First-principles data

r²SCAN predicts that Ta3AgSi [P4bm] has a formation energy from the elements of -0.27 eV/atom.